First-principles data

formula & symmetry & method & cell volume per atom [Å^3/atom] \\
\hline
Al2MoO6 & P-31m & HSE06 hybrid DFT & 9.2 \\